Calculated properties

| Formula | Space group | Theory | Remark | Formation energy [eV/atom] |
|---|---|---|---|---|
| NbVSi2 | #47 | optB88-vdW | - | -0.2 |
| Sr2TiVTe6 | #164 | MACE-MPA-0 (machine-learned potential) | - | -0.9 |
| Pt2SiGe | #26 | WC | doubtful: it includes the strain energy of another functional's geometry | -0.6 |
| Cd2AsCl | R-3m | PET-OMAD-S (machine-learned potential) | - | -0.3 |